Computed values

| Compound | Space group | System | Method | Remark | Result |
|---|---|---|---|---|---|
| IGZO (InGaZnO<sub>4</sub>) | P2/m, monoclinic | gallium vacancy defect adjacent to hydrogen at an interstitial site, Ga and Zn ordered in rows, charge -2, Cs symmetry, atom: the defect's H, with 1 O as neighbours | r2SCAN meta-GGA | - | on-site IFC along the stiffest principal axis (rest of the lattice fixed) 40.7 eV/Å²; second-largest eigenvalue of the single-atom Hessian (all other atoms frozen) 3.17 eV/Å²; lowest eigenvalue of the single-atom Hessian (all other atoms frozen) 2.21 eV/Å²; decrease in harmonic zero-point energy on replacing hydrogen with deuterium 88 meV |
| V_O near the a-HfO<sub>2</sub>/a-InGaZnO<sub>4</sub> interface | - | 2.7 Å into the amorphous InGaZnO4 from interface 1, at a site bonded to 1 Ga + 1 In + 1 Zn | HISS | one site in one model; a lower structure may be missing; the same calculation in HSE06 missed its lab check | effective correlation energy U_eff at charge state +1 -0.54 eV |
| silicon-I | - | substitutional aluminum atom adjacent to chromium at an interstitial site, charge 0, spin 5/2, about C3v symmetry, nucleus: Si with 4 Si at 2.35 to 2.36 Å, 4.56 Å from the atom with the most spin, mean of 3 alike | r²SCAN on HSE06 geometries | the isotropic part lacks core polarization | A<sub>iso</sub>(²⁹Si) -3.64 MHz; axial component b of the ²⁹Si hyperfine tensor (A∥ = a + 2b) -0.18 MHz |
| gaseous TiCl2(NMe2)⁺ | - | singlet, cation of: dichloro(dimethylamido)titanium | ωB97X-D3(BJ) | - | Hirshfeld charge of the titanium atom 0.79 e; Hirshfeld net atomic charge on each chlorine -0.03 e; Hirshfeld charge on the NMe2 ligand 0.27 e |
| amorphous In-Ga-Zn oxide (In:Ga:Zn = 2:1:3) | - | O atom (of a hydroxyl; neighbours Zn at 2.01 Å (which has 4 O), Zn at 2.02 Å (4 O), Zn at 2.04 Å (4 O); H at 0.979 Å; 0.98 Å from the defect) at interstitial H (charge +1; as a hydroxyl; nearest metals Zn at 2.5 Å, Zn at 2.5 Å, In at 2.7 Å, Zn at 2.7 Å and In at 3.0 Å) | r2SCAN meta-GGA | not checked against measurements; a learned potential made the glass; without the cell's charged background, about 0.2 eV higher per unit of positive charge; with the core hole its sign may differ | initial-state O 1s core-level binding energy shift relative to the O average in the defect-free film 1.46 eV; initial-state O 1s core-level shift (CLS) from the same atom's binding energy in the pristine structure 1.61 eV |
| aqueous cleavage of the Si-Si bond of Si(OH)-Si at a corner of a ten-atom cage cut from silicon and capped with H, as on a (111) face (a cluster model of silicon) by HF | - | 3 further explicit waters, etchant at 1 mol/L, associative path | ωB97M-V/SMD//B3LYP-D4 | this method missed its lab check; rough, as its top isn't a saddle | largest free energy barrier at 25 °C measured from the reactants or any preceding minimum 86.8 kJ mol⁻¹; base-10 logarithm of the per-bond Eyring rate in s⁻¹ at 25 °C and an etchant concentration of 1 mol L⁻¹ -2.4; log10 of the dilute-limit bimolecular TST rate constant per bond in M⁻¹ s⁻¹ at 25 °C -2.4 |
| amorphous oxide with a metal composition of In:Ga:Zn = 1:1:4 | - | Zn atom (neighbours O at 1.87, 2.03 and 2.24 Å; H at 1.60 Å; nearest metal Ga at 2.69 Å; 1.6 Å from the defect) at interstitial H (charge -1; as H on metal; nearest metals Zn at 1.6 Å, Zn at 1.7 Å, Zn at 2.9 Å, Ga at 3.2 Å and In at 3.5 Å) | r2SCAN meta-GGA | such values missed their lab check; a learned potential made the glass; usually not the lowest form at this charge; includes a lasting rearrangement of the glass | ⁶⁷Zn C_Q 30.7 MHz; electric-field-gradient (EFG) asymmetry η 0.85 |
| gaseous SnCl2I2 | - | name: dichlorodiiodotin | CCSD(T)//ωB97X-D3(BJ) | not checked against measurements | vertical ionization energy 10.00 eV; first adiabatic ionization energy 9.69 eV; adiabatic EA 2.65 eV |
| the gas-phase dissociation Ir(CO)(PH3)⁺ → Ir(PH3) + CO⁺ | - | - | ωB97M-V//ωB97X-D3(BJ) | not checked against measurements; includes a large, rough spin-orbit shift | energy of dissociation at 0 K 8.83 eV |
| amorphous indium zinc oxide with an atomic In:Zn ratio of 1:1 | - | O atom (bonded to 1 In and 2 Zn; 3.21 Å from the defect) at an O vacancy (charge 0; the missing O was bonded to 2 In and 1 Zn; nearest metals In at 1.7 Å, Zn at 2.0 Å, In at 2.2 Å, In at 3.1 Å and Zn at 3.8 Å) | r2SCAN meta-GGA | not checked against measurements; a learned potential made the glass; with the core hole its sign may differ | initial-state O 1s core-level binding energy shift relative to the O average in the defect-free film -0.19 eV; initial-state O 1s core-level shift (CLS) from the same atom's binding energy in the pristine structure 0.17 eV |
| polar orthorhombic (Pca21) HfO2 with Gd on 6.25% of the cation sites and Ta on 6.25% of the cation sites | - | stress-free, one quasi-random Hf28Gd2Ta2O64 cell, uniform polarization reversal with the polar and spacer layers swapping roles | r²SCAN+rVV10 | not checked against measurements | energy of the polarization-reversed state with respect to the starting state, for a fixed dopant arrangement -2.2 meV per formula unit; P<sub>s</sub> = ΔP/2 along the c axis 53.6 μC/cm² |
| non-polar orthorhombic (Pbcn) HfO2 with V on 3.12% of the cation sites and N on 1.56% of the anion sites | - | stress-free, one quasi-random Hf31VO63N cell | DFT-LDA | not checked against measurements | shortest pseudocubic lattice parameter 4.872 Å; second-longest pseudocubic lattice parameter 5.131 Å; long-axis lattice parameter of the pseudocubic cell 5.638 Å |
| an isolated pair of neutral Be and Ne atoms | - | lowest electronic state found, spin-unrestricted | scalar-relativistic MP2 | unlike r2SCAN's | excess of α over β electrons at an interatomic distance of 0.2 Å 0.00 |
| EuGe2-type strontium digermanide | - | - | PBEsol + Boltzmann transport with electron-phonon scattering | the same calculation in r2SCAN missed its lab check on Hall coefficients for a constant mean free path; so anisotropic that a polycrystal's value can lie far from the mean | ordinary R<sub>H</sub> (B ∥ a, B → 0, 295 K) 41.8 ×10⁻¹⁰ m³/C; ordinary part of the weak-field Hall coefficient at 295 K for H//c (R<sub>H</sub> < 0 if electron-like) 27.0 ×10⁻¹⁰ m³/C; 295 K ordinary Hall coeff. (low field, avg. over directions, − for electrons, + for holes) 36.9 ×10⁻¹⁰ m³/C; phonon-limited Hall mobility at 295 K from direction-averaged transport coefficients 83 cm² V⁻¹ s⁻¹ |
| gas-phase ion-pair formation e⁻ + Ru(CO)(CNMe) → Ru(CNMe)⁻ + CO⁺ + e⁻ | - | CNMe: methyl isocyanide | PBE0-D3(BJ)//ωB97X-D3(BJ) | not checked against measurements; a ground state's spin is unsure | E<sub>th</sub> (thermochemical, 0 K) 15.24 eV |
| free-standing rock-salt (Fm-3m) ZnO(100) slab with 5 cation layers | - | bare | r²SCAN+rVV10 | not checked against measurements | average surface M–O_5c bond length 2.13 Å; ⟨q<sub>Bader</sub>⟩ of surface O_5c -1.29 e |